When InAg2O4 [I4_1/a] is calculated with MACE-MPA-0 (machine-learned potential), the lowest optical phonon frequency at Γ (imaginary shown as negative) is 84.14 cm⁻¹.